Crystal  Symmetry  Case  Theory  N(E) within ~0.2 eV of EF [states/eV per atom]  Spin polarization near EF [%]  Maximum site-projected spin moment [μ_B]
trigonal MnZnTe2  P-3m1  (10-10) slab, t_film = 14.2 Å  LDA  0.428  0.90  4.351